Calculated properties

With r2SCAN meta-GGA, we obtain for the (1 0 1) surface plane of barium tantalum oxide (Ba2TaO5) (space group Pnma, No. 62) (outermost layer 2 O, subsurface Ba, from the bulk band edges) an electron affinity of 4.4 eV.
With HSE06 hybrid DFT, we obtain for ordered BeGe0.5Si0.5As2(1 1 0) surface (space group I-4, No. 82) (outermost layer BeGeAs2, subsurface As, from the bulk band edges) an electron affinity of 4.2 eV.